| crystal | symmetry | case | method | remark | result |
|---|---|---|---|---|---|
| alpha-moly disilicide | I4/mmm, tetragonal | substitutional Sc impurity at the Mo site (Sc_Mo) | PBEsol | not checked against measurements | ΔE^f (hydrostatic, ΔV/V0 = -1.5%) 126 meV; ΔE^f (hydrostatic, ΔV/V0 = +1.5%) -129 meV; change in defect formation energy at -2% biaxial strain in the (001) plane 113 meV; change in defect formation energy at +2% biaxial strain in the (001) plane -200 meV; ΔE^f (σ ∥ [100], ε = -1%) 12 meV; ΔE^f (σ ∥ [100], ε = +1%) -44 meV |
| C | Fd-3m | interstitial C, charge +1, spin 1/2, about D2 symmetry, nucleus: C with 3 C at 1.28 to 1.41 Å, part of the defect and with the most spin, mean of 2 alike | DD-PBE0 on HSE06 geometries | - | carbon-13 contact hyperfine coupling 31.0 MHz; b(¹³C) (where A∥ = a + 2b) 43.0 MHz; N↑ − N↓ in the atom's Voronoi cell 0.345 electrons |
| bare Mo(110) | - | reaction HfCpCl3 → C5H4Cl3Hf* + H* (by C-H scission; HfCpCl3 = trichloro(cyclopentadienyl)hafnium), 1.12 nm² cell | r2SCAN+rVV10 | other bonds change too | dTS(C–H) of the bond cleaved in the reaction 1.50 Å; lower bound on the saddle-point imaginary frequency 1029 cm-1 |
| amorphous-phase InGaZnO₄ | - | O atom (bonded to 2 In, 1 Ga and 1 Zn; 3.89 Å from the defect) at an O vacancy (charge 0; the missing O was bonded to 1 In and 3 Zn; nearest metals In at 1.6 Å, Zn at 1.8 Å, Zn at 2.2 Å, Zn at 2.6 Å and In at 3.2 Å) | HSE06 on r2SCAN geometries | such values missed their lab check; a learned potential made the glass | ¹⁷O NMR quadrupolar coupling parameter C_Q 1.77 MHz |